First-principles data

Crystal  System  Theory  Remark  Mean Fermi velocity [10⁵ m/s]
CrB-type calcium monosilicide  P = 8 GPa  PBEsol  doubtful  3.398